First-principles data

| compound | symmetry | functional | electron effective mass [electron masses] |
|---|---|---|---|
| cubic SrMgAlNbO₆ | F-43m | AM05 | 0.39 |
| orthorhombic SrAlGaTe₄ | I222 | TASK | 0.30 |
| monoclinic Gd₃GaO₆ | Cm | DFT (r2SCAN) | 0.43 |
| tetragonal KRbLiVTe₄ | I-4 | r²SCAN+SOC | 1.33 |